scalar-relativistic ωB97M-V gives an isolated system of one neutral krypton atom and one neutral thallium atom (lowest-lying state found, unrestricted orbitals) (remark: unlike r2SCAN's) a net number of unpaired spins (0.7 Å apart) of 1.
scalar-relativistic MP2 predicts that an isolated system of one neutral phosphorus atom and one neutral argon atom (lowest-lying state found, unrestricted orbitals) (remark: unlike r2SCAN's) has a net number of unpaired spins (0.15 Å apart) of 1, a net number of unpaired spins (0.9 Å apart) of 1 and a net number of unpaired spins (2.2 Å apart) of 3.
scalar-relativistic r2SCAN predicts that an isolated system of one neutral chlorine atom and one neutral bromine atom (lowest-lying state found, unrestricted orbitals) has a net number of unpaired spins (1.1 Å apart) of 0.00, a net number of unpaired spins (1.2 Å apart) of 0.00, a net number of unpaired spins (1.3 Å apart) of 0.00, a net number of unpaired spins (1.4 Å apart) of 0.00, a net number of unpaired spins (1.5 Å apart) of 0.00 and a net number of unpaired spins (1.6 Å apart) of 0.00.
scalar-relativistic LDA gives an isolated system of one neutral chlorine atom and one neutral technetium atom (lowest-lying state found, unrestricted orbitals) (remark: unlike r2SCAN's) a net number of unpaired spins (1.3 Å apart) of 0.00, a net number of unpaired spins (1.4 Å apart) of 0.00 and a net number of unpaired spins (1.5 Å apart) of 2.
scalar-relativistic LDA gives an isolated pair of neutral Mg and Kr atoms (lowest electronic state found, spin-unrestricted) (remark: unlike r2SCAN's) a net number of unpaired spins (0.7 Å apart) of 0.00.
scalar-relativistic r2SCAN predicts that an isolated system of one neutral strontium atom and one neutral platinum atom (lowest-lying state found, unrestricted orbitals) has a net number of unpaired spins (0.9 Å apart) of 0.00, a net number of unpaired spins (1 Å apart) of 0.00, a net number of unpaired spins (1.1 Å apart) of 0.00, a net number of unpaired spins (1.2 Å apart) of 0.00, a net number of unpaired spins (1.3 Å apart) of 0.00 and a net number of unpaired spins (1.4 Å apart) of 0.00.
scalar-relativistic MP2 gives an isolated system of one neutral chromium atom and one neutral zirconium atom (lowest-lying state found, unrestricted orbitals) (remark: unlike r2SCAN's) a net number of unpaired spins (1.5 Å apart) of 0.00 and a net number of unpaired spins (1.8 Å apart) of 0.00.
scalar-relativistic Hartree-Fock predicts that an isolated pair of neutral O and Hf atoms (lowest electronic state found, spin-unrestricted) (remark: unlike r2SCAN's) has a net number of unpaired spins (0.6 Å apart) of 2, a net number of unpaired spins (0.7 Å apart) of 2 and a net number of unpaired spins (0.8 Å apart) of 2.
scalar-relativistic r2SCAN gives an isolated system of one neutral xenon atom and one neutral bismuth atom (lowest-lying state found, unrestricted orbitals) a net number of unpaired spins (3 Å apart) of 3, a net number of unpaired spins (3.25 Å apart) of 3, a net number of unpaired spins (3.5 Å apart) of 3, a net number of unpaired spins (3.75 Å apart) of 3 and a net number of unpaired spins (4 Å apart) of 3.
scalar-relativistic MP2 gives an isolated system of one neutral calcium atom and one neutral chromium atom (lowest-lying state found, unrestricted orbitals) (remark: unlike r2SCAN's) a net number of unpaired spins (0.9 Å apart) of 0.00, a net number of unpaired spins (1.1 Å apart) of 2, a net number of unpaired spins (1.2 Å apart) of 2, a net number of unpaired spins (1.4 Å apart) of 2, a net number of unpaired spins (1.5 Å apart) of 2 and a net number of unpaired spins (1.6 Å apart) of 2.
scalar-relativistic r2SCAN predicts that an isolated system of one neutral zirconium atom and one neutral iodine atom (lowest-lying state found, unrestricted orbitals) has a net number of unpaired spins (1.4 Å apart) of 3, a net number of unpaired spins (1.5 Å apart) of 3, a net number of unpaired spins (1.6 Å apart) of 3 and a net number of unpaired spins (2.4 Å apart) of 3.
scalar-relativistic LDA gives an isolated pair of neutral Na and Co atoms (lowest electronic state found, spin-unrestricted) (remark: unlike r2SCAN's) a net number of unpaired spins (1.3 Å apart) of 0.00.
scalar-relativistic LDA gives an isolated pair of neutral Co and Zn atoms (lowest electronic state found, spin-unrestricted) (remark: unlike r2SCAN's) a net number of unpaired spins (1.4 Å apart) of 1 and a net number of unpaired spins (1.5 Å apart) of 1.
scalar-relativistic r2SCAN predicts that an isolated pair of neutral Pd and Hf atoms (lowest electronic state found, spin-unrestricted) (remark: spin-contaminated, so the true ground state's may differ) has a net number of unpaired spins (0.4 Å apart) of 0.00.
scalar-relativistic ωB97M-V gives an isolated system of one neutral hydrogen atom and one neutral potassium atom (lowest-lying state found, unrestricted orbitals) (remark: unlike r2SCAN's) a net number of unpaired spins (0.2 Å apart) of 0.00 and a net number of unpaired spins (0.25 Å apart) of 0.00.
scalar-relativistic r2SCAN predicts that an isolated pair of neutral Sn and Ir atoms (lowest electronic state found, spin-unrestricted) has a net number of unpaired spins (1.1 Å apart) of 1, a net number of unpaired spins (1.2 Å apart) of 1, a net number of unpaired spins (1.3 Å apart) of 1, a net number of unpaired spins (1.4 Å apart) of 1, a net number of unpaired spins (1.5 Å apart) of 1 and a net number of unpaired spins (1.6 Å apart) of 1.
scalar-relativistic LDA gives an isolated system of one neutral germanium atom and one neutral bismuth atom (lowest-lying state found, unrestricted orbitals) (remark: unlike r2SCAN's) a net number of unpaired spins (0.6 Å apart) of 1.
scalar-relativistic CCSD(T) predicts that a homonuclear pair of neutral iridium atoms in isolation (lowest-lying state found, unrestricted orbitals) (remark: unlike r2SCAN's) has a net number of unpaired spins (1.8 Å apart) of 0.00.
scalar-relativistic r2SCAN gives an isolated system of one neutral rubidium atom and one neutral palladium atom (lowest-lying state found, unrestricted orbitals) (remark: spin-contaminated, so the true ground state's may differ) a net number of unpaired spins (0.4 Å apart) of 1.
scalar-relativistic CCSD(T) predicts that an isolated system of one neutral ruthenium atom and one neutral cadmium atom (lowest-lying state found, unrestricted orbitals) (remark: unlike r2SCAN's) has a net number of unpaired spins (1.2 Å apart) of 2, a net number of unpaired spins (1.6 Å apart) of 0.00 and a net number of unpaired spins (2.2 Å apart) of 2.
scalar-relativistic r2SCAN predicts that an isolated pair of neutral Sc and Au atoms (lowest electronic state found, spin-unrestricted) has a net number of unpaired spins (1.3 Å apart) of 2, a net number of unpaired spins (1.4 Å apart) of 2, a net number of unpaired spins (1.5 Å apart) of 2, a net number of unpaired spins (1.6 Å apart) of 2, a net number of unpaired spins (1.8 Å apart) of 2 and a net number of unpaired spins (2 Å apart) of 2.
scalar-relativistic MP2 predicts that an isolated system of one neutral tellurium atom and one neutral barium atom (lowest-lying state found, unrestricted orbitals) (remark: unlike r2SCAN's) has a net number of unpaired spins (0.6 Å apart) of 4 and a net number of unpaired spins (1.6 Å apart) of 0.00.
scalar-relativistic r2SCAN gives an isolated system of one neutral scandium atom and one neutral iodine atom (lowest-lying state found, unrestricted orbitals) a net number of unpaired spins (0.25 Å apart) of 2, a net number of unpaired spins (0.4 Å apart) of 2, a net number of unpaired spins (0.5 Å apart) of 0.00, a net number of unpaired spins (0.6 Å apart) of 0.00, a net number of unpaired spins (0.7 Å apart) of 0.00 and a net number of unpaired spins (0.8 Å apart) of 0.00.
scalar-relativistic PBE0 gives an isolated system of one neutral nickel atom and one neutral lead atom (lowest-lying state found, unrestricted orbitals) (remark: unlike r2SCAN's) a net number of unpaired spins (2.2 Å apart) of 2.
scalar-relativistic r2SCAN predicts that an isolated pair of neutral Ne and Pt atoms (lowest electronic state found, spin-unrestricted) has a net number of unpaired spins (0.25 Å apart) of 0.00, a net number of unpaired spins (0.3 Å apart) of 0.00, a net number of unpaired spins (0.35 Å apart) of 0.00, a net number of unpaired spins (0.4 Å apart) of 0.00, a net number of unpaired spins (0.45 Å apart) of 0.00 and a net number of unpaired spins (0.5 Å apart) of 0.00.
scalar-relativistic PBE0 predicts that an isolated system of one neutral selenium atom and one neutral xenon atom (lowest-lying state found, unrestricted orbitals) (remark: unlike r2SCAN's) has a net number of unpaired spins (0.45 Å apart) of 2.
scalar-relativistic r2SCAN predicts that an isolated pair of neutral Ba and Re atoms (lowest electronic state found, spin-unrestricted) has a net number of unpaired spins (0.4 Å apart) of 1, a net number of unpaired spins (0.45 Å apart) of 1, a net number of unpaired spins (0.5 Å apart) of 1, a net number of unpaired spins (0.6 Å apart) of 1, a net number of unpaired spins (0.8 Å apart) of 1 and a net number of unpaired spins (0.9 Å apart) of 1.
scalar-relativistic CCSD(T) gives an isolated system of one neutral ruthenium atom and one neutral iridium atom (lowest-lying state found, unrestricted orbitals) (remark: unlike r2SCAN's) a net number of unpaired spins (1 Å apart) of 5.
scalar-relativistic Hartree-Fock gives an isolated system of one neutral germanium atom and one neutral molybdenum atom (lowest-lying state found, unrestricted orbitals) (remark: unlike r2SCAN's) a net number of unpaired spins (0.3 Å apart) of 0.00 and a net number of unpaired spins (1.1 Å apart) of 2.
scalar-relativistic Hartree-Fock gives an isolated system of one neutral palladium atom and one neutral indium atom (lowest-lying state found, unrestricted orbitals) (remark: unlike r2SCAN's) a net number of unpaired spins (0.4 Å apart) of 5, a net number of unpaired spins (0.45 Å apart) of 5 and a net number of unpaired spins (1.3 Å apart) of 3.
scalar-relativistic Hartree-Fock gives an isolated system of one neutral bromine atom and one neutral lanthanum atom (lowest-lying state found, unrestricted orbitals) (remark: unlike r2SCAN's) a net number of unpaired spins (0.45 Å apart) of 0.00, a net number of unpaired spins (1 Å apart) of 2, a net number of unpaired spins (1.1 Å apart) of 2, a net number of unpaired spins (1.4 Å apart) of 4, a net number of unpaired spins (1.8 Å apart) of 0.00 and a net number of unpaired spins (2 Å apart) of 0.00.
scalar-relativistic r2SCAN gives an isolated system of one neutral chromium atom and one neutral xenon atom (lowest-lying state found, unrestricted orbitals) a net number of unpaired spins (2.2 Å apart) of 6, a net number of unpaired spins (2.4 Å apart) of 6, a net number of unpaired spins (2.6 Å apart) of 6, a net number of unpaired spins (2.8 Å apart) of 6, a net number of unpaired spins (3 Å apart) of 6 and a net number of unpaired spins (3.25 Å apart) of 6.